Simulation summary

bare copper(111), reaction Hf(OtBu)4 → C16H35HfO4* + H* (by C-H scission; Hf(OtBu)4 = tetrakis(tert-butoxo)hafnium) at a full inhibitor layer of butylphosphonic acid (bound by BuPO3H2 → PC4H10O3* + ½ H2; 5.4 per nm²), less one molecule per cell,, surface cell area 1.48 nm² by rev-vdW-DF2//r2SCAN+rVV10 (remark: not checked against measurements; a surface atom is drawn up, over an unknown barrier; from a constrained structure, not a true saddle; the inhibitors move aside, over an unknown barrier; the reference layer relaxed to a lower form) => transition-state energy relative to the separated reactants 2.93 eV, energy barrier with respect to the adsorbed state 3.59 eV, ΔE‡ shift of the TS level by the inhibitor (inhibited − uninhibited, best site on each) 2.46 eV
interstitially incorporated O2 molecule in amorphous gallium-zinc oxide (Ga:Zn molar ratio of 1:5), at a site beside a void where it rests at charge 0 as a triplet O2 molecule, with O bonded to Zn at 2.29 Å, and O bonded to Zn at 2.44 Å by DD-PBE0 (remark: a learned potential made the glass; not checked against measurements, and a related check on crystals missed; one site in one model; includes a lasting rearrangement of the glass) => effective correlation energy U_eff 0.19 eV
conversion of adsorbed AlH2 and adsorbed CuCl into adsorbed AlH2Cl and adsorbed Cu on Al-terminated θ-CuAl2(001) by harmonic transition-state theory on r2SCAN+rVV10//rev-vdW-DF2 (remark: the same calculation in rev-vdW-DF2 missed its lab check on barriers; the surface itself rearranges; the saddle is only one stage's, and another may be higher; DFT didn't follow the whole path) => log10 kb (s⁻¹ per site, unit coverages) at 300 °C 8.4
the gas-phase dissociation ScH(vinyl)2⁺ (rearranged) → ScH(vinyl)⁺ + C2H3 by ωB97M-V//ωB97X-D3(BJ) (remark: not checked against measurements) => ΔE_diss(0 K) 3.76 eV
rearranged form of α-cristobalite SiO2(101) with NH2, after replacing 2.5 NH2 per nm² by Cl, reaction NH2(surface) + HCl(g) → Cl(surface) + NH3(g), 1.63 nm² supercell by rev-vdW-DF2//r2SCAN+rVV10 (remark: not checked against measurements; the surface is metastable, as it has a lower form) => mean energy of reaction for building up this coverage from zero -0.27 eV, interval-averaged reaction energy (coverage from 1.2/nm² to the current coverage) -0.27 eV
gas-phase formation of SiH2ICH2CH3 and Zn(C2H5)I from SiH2I2 and Zn(C2H5)2 via ligand exchange by r2SCAN-D4//ωB97X-D3(BJ) (remark: not checked against measurements) => reaction enthalpy ΔHr (298 K) -116.1 kJ mol⁻¹
YAG (Y3Al5O12) (Ia-3d), interstitial Ta, in the growth that favours it most, with chemical potentials relative to the elements of 0 eV for Ta by r2SCAN with HSE06 band edges (remark: a lower state may be missing; not checked against measurements) => defect formation energy of the +2 charge state for EF at the valence band edge -0.18 eV, defect formation energy of the +1 charge state for EF at the valence band edge 4.90 eV, defect formation energy of the 0 charge state for EF at the valence band edge 10.59 eV, defect formation energy of the -1 charge state for EF at the valence band edge 16.19 eV
zinc-blende GaP (F-43m), In on Ga's site, neutral, 1e20 defects/cm³ by PBEsol (partly with r2SCAN force constants) + T-matrix and Boltzmann transport (remark: the same calculation in r2SCAN missed its lab check) => suppression of the phonon thermal conductivity at 300 K 50 %, added lattice thermal resistivity Δ(1/κL) at 300 K 10 m K/kW
AlH2(N(CH3)3)* → AlH2* + N(CH3)3* on the Al-terminated Al3Ti(110) surface by rev-vdW-DF2 (remark: this method puts whole depositions too far uphill) => energy of reaction with all species adsorbed separately 0.10 eV
non-crystalline InGaZnO4, Ga atom (bonded to 4 O; 3.24 Å from the defect) at interstitial H (charge +1; as a hydroxyl; nearest metals Ga at 2.4 Å, Ga at 2.5 Å, Zn at 2.7 Å, Ga at 3.0 Å and Ga at 3.1 Å) by r²SCAN (remark: such values missed their lab check; a learned potential made the glass) => ⁷¹Ga quadrupolar coupling constant C_Q 10.4 MHz, quadrupole asymmetry parameter η 0.24
polar orthorhombic (Pca21) ZrO2 with La on 12.5% of the cation sites and Ta on 12.5% of the cation sites, stress-free, one quasi-random Zr24La4Ta4O64 cell, uniform polarization reversal through the tetragonal structure by r2SCAN+rVV10 (remark: the polar phase is strongly distorted) => volume per cation at the transition state 35.25 Å3, calculated energy band gap (at the transition state) 4.25 eV
a free-standing (100) film of 7 cation layers cut from tetragonal (P42/nmc) ZrO2, indexed on a 3.6 × 3.6 × 5.2 Å cell, bare by r2SCAN+rVV10 (remark: not checked against measurements) => layer-averaged cation Bader charge (cation layer 1 from the surface, mean of top and bottom) 2.62 e, layer-averaged cation Bader charge (cation layer 2 from the surface, mean of top and bottom) 2.66 e, layer-averaged cation Bader charge (cation layer 3 from the surface, mean of top and bottom) 2.67 e, layer-averaged cation Bader charge (cation layer 4 from the surface, mean of top and bottom) 2.70 e
NH3/fluorinated m-HfO2(-111) (18.3 F nm⁻²), coverage 0.76 × 10¹⁴ cm⁻², molecular state by HSE06-D3//r2SCAN+rVV10 (remark: not checked against measurements; the surface is metastable, as it has a lower form; a bond of the surface opens) => ΔE_ads (negative means binding) -1.43 eV
SiO2 model cluster Si(OSiH3)2(OH)-OSiH3 at the first transition state of its silicon–oxygen bond cleavage by HF in aqueous medium, 3 further explicit waters, etchant at 1 mol/L, associative path; at this point: Si-F forms and 2 H transfers by B3LYP-D4/C-PCM => Si–O(leaving group) distance 1.682 Å, magnitude of the unstable-mode frequency 155 cm⁻¹, Si-F distance (forming bond) 2.092 Å, angle between the forming bond and the leaving-group bond 177 deg
reaction Ru(PhEt)* + O* → Ru(cyclo[C(CHCH3)CHCHCHCHCH])* + OH* on Ru(0001), PhEt: ethylbenzene by rev-vdW-DF2 (remark: this method missed its lab check; the barrier may be too low, as DFT didn't follow the whole path) => transition-state energy relative to the separately adsorbed reactants 1.39 eV
yttrium monosilicide (Cmcm), vacancies created by randomly removing Si atoms, defect-to-lattice-site ratio 6.2:100, corresponding to 12% of the silicon positions by LDA on PBEsol geometries (remark: run without spin, though such a defect may be magnetic) => g(EF), electronic density of states per atom at the Fermi level 0.71 states/(eV atom)